With r2SCAN ΔSCF on r2SCAN+rVV10 geometries, we obtain for a surface Rh atom (bonded to H and 9 Rh; level with the adsorbate-free surface's top heavy atom; one of 6 alike) beside reacted AsH3 (split into As (on Rh) and 3 × H (on Rh)) on pristine rhodium (111) substrate (at a coverage of 1.01/nm²) (remark: its lab check passed, but had no case like this; other products may be lower) a Rh 3d5/2 core-electron binding energy (CEBE) from E_F on a scale anchored to one measured line of 306.83 eV, a Rh 3d5/2 relative binding energy (substrate line set to zero) of -0.39 eV, an initial-state term of ΔE_B(Rh 3d5/2) relative to the substrate line of -0.44 eV and a final-state (screening) contribution to the Rh 3d5/2 binding energy shift from the substrate line of 0.05 eV.